DFT results

According to r2SCAN, Ta5In2C4 (P-3m1) (no spin) has a volume per atom of 13.9 Å³/atom.
At the rev-vdW-DF2 level, BiReO5 (P-1) shows a volume per atom of 16.5 Å³/atom.
At the PBEsol level, Sr5RuO8 (Pbam) shows a D_calc of 5.28 g/cm3, a signed distance to the hull of all other phases (positive above) of 43 meV/atom and a DOS(EF) of 0.62 per eV per atom.
According to r2SCAN, K2HgO2 (I4/mmm) has an incompressibility of 34 GPa.
According to HSE06, Ba2CaH2O2 (I4/mmm) has a volume per atom of 19.4 Å³/atom.
According to r2SCAN, Mn2Co3Ga (Cmmm) has a maximum local magnetic moment of 3.30 Bohr magnetons, a spontaneous magnetization of 0.00 T, an absolute spin polarisation at the Fermi level of 0.00 % and an energy of the lowest non-ferromagnetic order relative to the ferromagnetic state of -9 meV per magnetic atom.
At the r2SCAN level, Cu18Au6TlTe (Cmcm) shows a volume per atom of 14.4 Å³/atom.
At the HSE06 level, BiMn3(IO3)(SeO3)7 (P1) shows a heat of formation of -0.90 eV atom⁻¹.
According to r2SCAN, AcNbO4 (I4_1/a) (remark: without LO-TO splitting) has an ω_max(Γ) of 814 cm⁻¹.
At the r2SCAN+rVV10 level, SrTh2BiSb2 (P-3m1) shows an incompressibility of 59 GPa.
At the r2SCAN+rVV10 level, Ta2Mo2O11 (C2/m) shows an incompressibility of 89 GPa.
At the r2SCAN level, Hf3TaWSi3N (P-6c2) shows a G-modulus of 136 GPa and a Young's modulus E of 337 GPa.
At the r2SCAN+rVV10 level, PtInTe4 (P2/m) shows a D_calc of 8.35 g/cm3, an atomization energy per atom of 3.48 eV atom⁻¹ and a DOS(EF) of 0.319 per eV per atom.
At the r2SCAN level, Ti2VMo2Rh3C4 (P63/mmc) (remark: the magnetic order is undecided) shows a maximum local magnetic moment of 0.82 Bohr magnetons, a spontaneous magnetization of 0.11 T, an absolute spin polarisation at the Fermi level of 15 % and an energy of the lowest non-ferromagnetic order relative to the ferromagnetic state of 0.0 meV per magnetic atom.
According to r2SCAN, Ba4Hf3O10 (I4/mmm) has an incompressibility of 143 GPa.
According to r2SCAN+U, Mg3W2O10 (P-1) has a D_calc of 5.89 g/cm3, a signed distance to the hull of all other phases (positive above) of 74 meV/atom and a DOS(EF) of 0.13 per eV per atom.